According to revPBE, the (100) surface of Mg2CdO3 in C2/m (19.8 Å film) (remark: doubtful: it includes the strain energy of another functional's geometry) has a γ_surf of 0.43 J m-2.